Computed values

Compound; Space group; Method; Result
O4Rb2W; C2/m; r²SCAN; "u_rms(O) along a at 298 K 0.161 Å; rms displacement of O along the b axis at 298 K 0.187 Å; O c-axis RMS displacement at 298 K 0.161 Å"
AgSeTeY; Cmm2; r2SCAN+rVV10; "u_rms(Ag) along a at 298 K 0.144 Å; rms displacement of Ag along the b axis at 298 K 0.175 Å; Ag c-axis RMS displacement at 298 K 0.185 Å; u_rms(Y) along a at 298 K 0.108 Å; rms displacement of Y along the b axis at 298 K 0.099 Å; Y c-axis RMS displacement at 298 K 0.103 Å"